First-principles data

- cubic gallium arsenide, Vac_Ga–Si_Ga complex, charge -1, spin 1/2, about C1 symmetry, nucleus: As with 4 Ga at 2.46 to 2.50 Å, 4.08 Å from the atom with the most spin: DD-PBE0 on HSE06 geometries (remark: the isotropic part lacks core polarization) A_iso(⁷⁵As) 17.5 MHz, axial component T of the As-75 hyperfine tensor (A∥ = a_iso + 2T) 17.5 MHz